periclase (MgO), technetium dopant on a magnesium site (Tc_Mg), charge +2, spin 3/2, about Oh symmetry, nucleus: Tc with 6 O at 2.02 Å, part of the defect and with the most spin
functional: DFT-HSE06
remark: transition-metal guests' couplings missed their lab check; the orbital term is left out, and may be large
principal ⁹⁹Tc hyperfine value (smallest in size): -340 MHz
principal ⁹⁹Tc hyperfine value (middle in size): -340 MHz
principal ⁹⁹Tc hyperfine value (largest in size): -340 MHz
core-polarization part of the isotropic ⁹⁹Tc hyperfine coupling: -78.0 MHz